crystal & symmetry & system & functional & remark & average electron effective mass [m₀] \\
\hline
CdH2O2 & - & 2D form & MS2 & - & 0.44 \\
ScB2N3 & Fmm2 & lattice fixed to that of AlB2N3 & r²SCAN+rVV10 & - & 0.66 \\
m-ZrO2 & - & +3% biaxial strain in (001), no Poisson relaxation & DFT-PBE & - & 1.82 \\
ordered Mg0.25Cd0.25Zn0.5O & Cm & - & DFT-PBE & - & 0.17 \\
CdMg4S5 & R3m & - & DFT-r2SCAN & - & 0.28 \\
ordered Ge1.5Si1.5N4 & Pm & uniaxially strained by +1.5% along [100], zero transverse strain & DFT-PBEsol & - & 0.36 \\
ordered Ba0.5Sr0.5HfO3 & P4/mmm & ε_biax = +2% in the (001) plane & DFT-PBEsol & - & 0.50 \\
monoclinic NaOH & P21/m & +2.25% biaxial strain in the (010) plane & DFT-PBE & - & 0.48 \\
ordered Rb0.5Li0.5TaO3 & Pmm2 & +2% axial strain in the [100] direction & optB88-vdW & - & 0.51 \\
Al3AsSb2 & Cc & - & DFT-r2SCAN & doubtful & 0.35 \\
GaB5N3P3 & Amm2 & - & r²SCAN+rVV10 & - & 0.23 \\
GeSi3 & P3m1 & +1.2% biaxial strain in the (0001) plane & GLLB-SC & - & 0.29 \\
SnGe2Si3N8 & Pm & at 15 GPa & SCAN & - & 0.44 \\
GeS & - & 2D form, lattice fixed to that of SnS & PBE+SOC & - & 0.36 \\
PbGe3SSe3 & R3m & - & DFT-PBE & - & 0.41 \\
alpha-GeSe & - & - & rev-vdW-DF2 & - & 0.23 \\
MgGeO2 & P4mm & P = 1.5 GPa & rev-vdW-DF2 & - & 0.59 \\
AlSc2Ga3N6 & P3m1 & - & DFT-PBEsol & - & 0.42 \\
MgCdZnO3 & Cm & - & DFT-PBEsol & - & 0.18 \\
orthorhombic perovskite BaPbO3 & - & -1.5% axial strain in the [100] direction & GLLB-SC & doubtful: the differences between the cells may be largely numerical noise or rounding & 0.40 \\
RuFeS4 & P2/m & - & DFT-PBE & - & 0.62 \\
Ca2TiSnO6 & P4/mmm & - & r²SCAN+rVV10 & doubtful & 0.70 \\
Sn3TiS4Se4 & P3m1 & - & DFT-PBE & doubtful: the gap is so narrow that the bands may be inverted & 0.74 \\
ZrSiC2 & P63mc & - & DFT-PBE & - & 0.23 \\